{"compound": "ordered Mg0.5Zn0.5Se", "space_group": "P-4m2, tetragonal", "system": "aluminum interstitial defect (Al_i), alloy with an ordered atomic arrangement", "method": "DD-RSH-CAM", "dNN(Al–Se) at q = +3 [angstrom]": 2.37, "dNN(Al–Se) at q = +1 [angstrom]": 2.54, "dNN(Al–Se) at q = 0 [angstrom]": 2.41, "dNN(Al–Se) at q = -1 [angstrom]": 2.44}
{"compound": "alpha-Al2O3", "space_group": "R-3c", "system": "Ca on Al's site next to Ge on Al's site, charge +2, spin 1, about C1 symmetry, nucleus: Ca with 6 O at 2.07 to 2.35 Å, part of the defect, 4.13 Å from the atom with the most spin", "method": "r2SCAN on HSE06 geometries", "⁴³Ca nuclear quadrupole coupling constant [MHz]": 4.20, "∫(ρ↑ − ρ↓) dV over the atom's Voronoi cell [electrons]": 0.029}